Computed values

formula & space group & system & theory & remark & result \\
\hline
fcc Ir(111) with 0.25 ML of Ir adatoms on random lattice sites & - & 2-sample average, 102 Å² lateral cell & r²SCAN & not checked against measurements & fraction of reflected electrons with conserved in-plane wavevector 0.35; fraction of electrons reflected into a different band 0.52 \\
rhombohedral YOF & R-3m & W on Y's site & r2SCAN with HSE06 band edges & - & ZPL for capture of a valence-band hole (initial charge state +1) 3.37 eV; relaxation energy E_rel (hole capture, initial charge +1) 1.34 eV; mean phonon energy ħω for hole capture at q = +1 71 meV; lower bound to the Huang-Rhys S factor for hole capture at a centre in charge state +1 18.8; classical energy barrier for hole capture by multiphonon emission at charge +1 0.77 eV; emission FWHM at 300 K for hole capture in charge state +1 0.77 eV \\
breakdown of CCCCC already adsorbed on ruthenium (10-15) into CCC* and C2* & - & - & rev-vdW-DF2 & not checked against measurements & reaction energy for separately adsorbed reactants and products -0.83 eV \\
aqueous cleavage of the Si-O bond of Si(OH)-O at a corner of the cage Si4O6, whose other corners bear H (a cluster model of SiO2) by HF2⁻ & - & 1 M etchant, 3 more waters treated explicitly, associative channel & PBE0-D3(BJ)/SMD//B3LYP-D4 & this method missed its lab check & Gibbs free energy of association of the separated reactants into the reactant complex at 25 °C 12.5 kJ/mol; Gibbs free energy change at 25 °C from the separated reactants to transition state 1 (Si-F bond-forming step) 38.1 kJ/mol; ΔG of the adduct intermediate with respect to the separate reactants at 25 °C 10.8 kJ/mol; G(TS2) − G(separated reactants) for the Si–O bond-breaking step at 25 °C 21.2 kJ/mol; relative free energy of the product complex (PC) at 25 °C, with the sum of the isolated reactants set to zero -62.5 kJ/mol \\
gas-phase dissociation AsHMe2 → AsMe2 + H & - & - & r2SCAN-D4//ωB97X-D3(BJ) & not checked against measurements & BDE at 0 K 2.97 eV \\
amorphous In-Ga-Zn-O (In:Ga:Zn = 1:1:2) & - & In atom (neighbours O at 2.09, 2.12, 2.14, 2.16 and 2.37 Å; nearest metal Ga at 3.08 Å; 4.77 Å from the defect) at an O vacancy holding one H (charge 0; as H on metal; the missing O was bonded to 1 In and 2 Zn; nearest metals In at 1.6 Å, Zn at 2.2 Å, Zn at 2.4 Å, Zn at 3.1 Å and Ga at 3.4 Å) & LAK on r2SCAN geometries & not checked against measurements; a learned potential made the glass; it may ionize in a larger cell; the isotropic part lacks core polarization; this form is never the stable one in HSE06 & A_iso(¹¹⁵In) 265 MHz; principal hyperfine parameter A_ii of ¹¹⁵In (smallest in magnitude) 259 MHz; middle eigenvalue of the In-115 hyperfine matrix (ordered by magnitude) 260 MHz; ¹¹⁵In HFCC (largest-magnitude principal component) 274 MHz \\
gas-phase dissociation WCl5(PMe3)⁻ → WCl5⁻ + PMe3 & - & - & ωB97M-V//ωB97X-D3(BJ) & not checked against measurements; far from the other functionals & dissociation energy (T = 0 K) 1.27 eV \\
transition state of the gas-phase oxidative addition IrCp(CO) + H2O → IrHCp(OH)(CO) & - & via the spin-triplet route & ωB97X-D3(BJ) & - & interatomic distance R(O-H) of the cleaving bond 2.06 Å; Mayer bond index of the breaking O···H bond 0.09; length of the forming Ir–O bond 2.91 Å; Ir–O Mayer bond order (forming bond) 0.18; length of the forming Ir–H bond 1.61 Å; Ir–H Mayer bond order (forming bond) 0.84 \\
indium gallium oxide (amorphous, 1 In per 1 Ga) & - & O atom (bonded to 1 In and 2 Ga; 3.36 Å from the defect) at interstitial H (charge -1; as H on metal; nearest metals In at 1.7 Å, In at 2.0 Å, Ga at 3.2 Å, Ga at 3.5 Å and In at 3.5 Å) & r²SCAN & such values missed their lab check; a learned potential made the glass; usually not the lowest form at this charge; includes a lasting rearrangement of the glass & NQCC C_Q for ¹⁷O 6.19 MHz; asymmetry η_Q of the quadrupole coupling tensor 0.19 \\
C14 Os2Sc & - & - & TASK & not checked against measurements & ρ₀λ product along a (constant mean free path approximation) 17.9 ×10⁻¹⁶ Ω m²; resistivity–mean free path product for transport along c, constant-λ approximation 6.08 ×10⁻¹⁶ Ω m²; product of bulk resistivity and electron mean free path, averaged over current directions, with constant mean free path 10.9 ×10⁻¹⁶ Ω m² \\
the gas-phase reaction SiMe2(OH)2 → SiMe(OH)2 + Me & - & - & CCSD(T)//PBE0-D3(BJ) & - & ΔH_diss(298 K) of the bond 396.9 kJ/mol \\
HI_ads → H_ads + I_ads on the (110) surface of tungsten & - & - & harmonic transition-state theory on r2SCAN+rVV10//rev-vdW-DF2 & the same calculation in rev-vdW-DF2 missed its lab check on barriers; the saddle is mainly another motion than the bond's breaking & log10(k_1/s⁻¹), forward step, T = 200 °C 12.7; log10(k_1/s⁻¹), forward step, T = 300 °C 12.7; log10(k_1/s⁻¹), forward step, T = 400 °C 12.7; lg(k_rev/s⁻¹) at 300 °C, site-normalised, unit coverages -9.9; common logarithm of the reaction probability per molecule striking the surface from the gas at 300 °C 0.0 \\
monoclinic HfO2 & - & oxygen-oxygen pair (O_i–O_i), charge +2, C1 symmetry, atom: the defect's O with the longer distance to its nearest O, with 1 O and 3 Hf as neighbours & r²SCAN & - & on-site force constant along the stiffest axis (all other atoms fixed) 25.5 eV/Å²; on-site force constant along the intermediate principal axis (all other atoms fixed) 10.5 eV/Å²; on-site force constant along the softest direction (all other atoms fixed) 3.83 eV/Å² \\
Ta ad-cluster of 4 atoms on a freestanding MoS2 sheet one layer thick, lacking one in 16 of its top S atoms & - & lowest-energy structure found, unreacted with the surface & r2SCAN+rVV10 & this method missed its lab check; rests on an intact structure that is metastable against reacting with the surface; the flat form isn't level & formation energy per metal atom (reference: bulk metal) 2.33 eV; E_b/n relative to isolated gas-phase atoms (positive = bound) 5.98 eV \\
InGaZnO4 (amorphous, bare surface) & - & F atom (bonded to W; one of 4 alike) of intact adsorbed WF6, adsorbate coverage of 0.86 per nm² & PBEsol ΔSCF on r2SCAN+rVV10 geometries & not checked against measurements; one small patch, and a learned potential made the glass; partly dissociated, with a bond stretched by over 18%; a bond of the surface opens; less sure, as electrons probably drifted into a level that the hole pulls down & F 1s core-level shift with respect to W-bound F in gaseous WF6 -2.01 eV \\
bilayer-stepped 4H-SiC(000-1), otherwise H-saturated & - & reaction C2H2(g) → C2H2* (addition to dangling bonds; one C atom bonds to the bare site) at a bare Si atom at a step's edge, H on an adjacent Si, 2.62 nm² surface cell & RPBE//r2SCAN+rVV10 & r2SCAN+rVV10 missed its lab check on barriers; a lower path may exist & activation energy from the adsorbed state 0.18 eV; apparent barrier referenced to separated reactants 0.22 eV; E_a,rev 0.79 eV; maximum uphill energy along the reaction pathway, from any state to any later one 0.22 eV \\
hydroxylated α-quartz SiO2(0001) (9.7 geminal silanols/nm²) & - & etch step (*O)SiF3 + HCl(g) + H2O(g) → *OH + H2O(g) + SiClF3(g) (HCl breaking the last Si-O back bond, with H2O as the proton's relay; once the site has reacted with 1 HF), supercell cross-section 1.44 nm² & HSE06-D3(BJ)//r2SCAN+rVV10 & not checked against measurements & E(separated products) − E(separated reactants) 0.68 eV; reaction energy from separated reactants to separated products at the most favorable site found 0.24 eV; final-state energy relative to the separated reactants (products still adsorbed) -0.65 eV \\
gas-phase dissociative ionization e⁻ + C6F14 → n-C4F9⁺ + C2F5 + 2 e⁻ & - & parent molecule: perfluorohexane & PBE0-D3(BJ)//ωB97X-D3(BJ) & - & thermochemical threshold at 0 K 12.34 eV \\
gas-phase reaction Mo(OMe)4 → MoH(OMe)3 + HCHO & - & - & r2SCAN-D4//PBE0-D3(BJ) & not checked against measurements; a ground state's spin is unsure & enthalpy of reaction at 298 K 151.8 kJ/mol \\
Si(100)-(2×1):Cl with one Cl per dimer Si atom & - & recoil ejection of Cl from the surface, outward normal impulse on an outermost chlorine atom bound to 1 surface silicon atom, 1.18 nm² simulation cell at 0 K & r²SCAN & this method missed its lab check on differences between elements' cohesive energies & vertical dissociation energy for removing a neutral chlorine atom at fixed geometry 4.06 eV \\
amorphous In-Ga-Zn-O (In:Ga:Zn = 1:3:6) & - & In atom (with a share of the trapped electrons; neighbours O at 2.14, 2.20, 2.27 and 2.35 Å; nearest metal Zn at 2.58 Å; 3.4 Å from the defect) at an O vacancy holding one H (charge -1; as H on metal; the missing O was bonded to 1 In, 1 Ga and 1 Zn; nearest metals Ga at 2.1 Å, Zn at 2.3 Å, Zn at 3.1 Å, In at 3.4 Å and Zn at 3.5 Å) & r²SCAN & a learned potential made the glass; it may ionize in a larger cell; metals trap two of the electrons, and in HSE06 such forms are almost never as stable as charge +1 & additional s electron count in the atom's sphere compared with its defect-free value 0.21 \\
amorphous In-Ga-Zn-O (In:Ga:Zn = 2:1:2) & - & O atom (neighbours In at 2.13 Å (which has 5 O), In at 2.20 Å (6 O), In at 2.22 Å (5 O), In at 2.52 Å (6 O); 2.34 Å from the defect) at an O vacancy (charge +2; the missing O was bonded to 3 In and 1 Zn; nearest metals In at 2.1 Å, Zn at 2.1 Å, In at 2.3 Å, In at 2.7 Å and In at 3.3 Å) & LAK ΔSCF on r2SCAN geometries & not checked against measurements; a learned potential made the glass; without the cell's charged background, about 0.2 eV higher per unit of positive charge & O 1s BE shift vs. mean O BE of the defect-free film -0.48 eV \\
BaAu & Pnma & r2SCAN structure, axes b < c < a & HSE & - & specific Sharvin conductance, (001) plane 0.261 ×10¹⁵ S/m²; specific Sharvin conductance, (100) plane 0.249 ×10¹⁵ S/m²; specific Sharvin conductance, (010) plane 0.324 ×10¹⁵ S/m²; specific Sharvin conductance, (110) plane 0.308 ×10¹⁵ S/m²; specific Sharvin conductance, (101) plane 0.264 ×10¹⁵ S/m²; specific Sharvin conductance, (011) plane 0.300 ×10¹⁵ S/m² \\
slab model of the antipolar orthorhombic Pbca ZrO2 (100) surface (free-standing, 6 cation layers) & - & orientation referred to a 10.1 Å × 5.3 Å × 5.1 Å cell, in-plane strain ε_xx = ε_yy = +3%, uncovered faces & r2SCAN+rVV10 & not checked against measurements & energy of the equally strained parent crystal relative to the unstrained bulk monoclinic (P21/c) phase 94.6 meV per cation \\
dissociation of adsorbed cyclo[CH(SiCl)CHCHCHCH] into cyclo[CH(Si)CHCHCHCH]* and Cl* on Co/Si-terminated CoSi2(110) & - & - & harmonic transition-state theory on optB88-vdW//rev-vdW-DF2 & the same calculation in rev-vdW-DF2 missed its lab check on barriers & log10(k_1/s⁻¹), forward step, T = 200 °C 8.3; log10(k_1/s⁻¹), forward step, T = 300 °C 9.4; log10(k_1/s⁻¹), forward step, T = 400 °C 10.2; lg(k_rev/s⁻¹) at 300 °C, site-normalised, unit coverages 9.0 \\
boron-doped amorphous silica (4 B per 15 Si, Si30B8O72 supercell) & - & reaction Si-O + HF → Si-F + H-O of one molecule with one Si-O bond, 3 typical bonds, averaged & r2SCAN on r2SCAN+rVV10 geometries & barely checked against measurements; the glass is a bond-switching model; probably about 0.2 eV too low, to judge by coupled cluster on molecules & energy of the activated complex relative to the free gas and the bare glass 1.08 eV; activation energy relative to the molecule's lowest-energy state next to the bond 1.38 eV \\
gaseous GeMe(NH2) & - & name: amido(methyl)germanium & ωB97M-V without VV10//ωB97X-D3(BJ) & not checked against measurements & orientationally averaged static electronic polarizability 8.73 Å³ \\
ferroelectric NbLiO3 & - & ruthenium dopant on a niobium site (Ru_Nb) & HSE & - & d_NN(Ru–O) at q = -3 2.04 Å; ruthenium displacement from the lattice site in the -3 charge state 0.20 Å \\
clean Mo(110) & - & reaction [S]* + Mo(CO)6 → [S]Mo(CO)5* + CO at a full inhibitor layer of hexanethiol (bound by HexSH → C6H13* + S* + ½ H2; 2.6 per nm²), simulation cell cross-section 1.54 nm² & r2SCAN+rVV10 & an unconfirmed saddle & Bader partial charge on the reacting S atom in the transition-state structure -0.93 e; Bader partial charge on the reacting Mo atom in the transition-state structure 1.43 e; Bader partial charge on the reacting C atom in the transition-state structure 1.12 e \\
alpha-Al2O3 & R-3c & C on O's site next to Cl on O's site, charge +1, atom: Cl with 1 C at 1.99 Å, 3 Al at 2.16 to 2.27 Å and 1 O at 2.58 Å, part of the defect & PBEsol ΔSCF on r2SCAN geometries & such values missed their lab check, which had only other elements & ΔE_B(Cl 2p) relative to Cl_O (q = +1) 0.50 eV \\
O-site vacancy in 1:5 In:Zn amorphous oxide (cation atomic ratio) & - & 150-atom supercell, sample 4 & HISS + transition-state theory with r2SCAN prefactors & a learned potential made the glass; not checked against measurements; the highest saddle's energy is only estimated & Arrhenius activation energy of the defect diffusivity (q = +2, 100–400 °C) 1.27 eV; log10 of the diffusion pre-exponential factor D_0 in cm²/s, charge state +2, 100 to 400 °C -0.8 \\
orthorhombic (Pca2_1) Hf0.5Zr0.5O2(001) ferroelectric capacitor with Ti-terminated TiN(111) electrodes at zero bias & - & 8 cation planes thick, ordered alloy, rock-salt TiN strained to fit the film, abrupt single-domain model, polarization counted from cubic fluorite, with 1/2 O added for each outermost cation at its top interface, at the top electrode & r2SCAN+rVV10 & this method missed its lab check; includes any change in the interface's bonding & n-type SBH difference between polarization states (away from minus toward the electrode) 0.23 eV; electron barrier for polarization away from the electrode minus that for polarization toward it, with the difference scaled to a thick film 0.25 eV; effective screening length 0.020 Å \\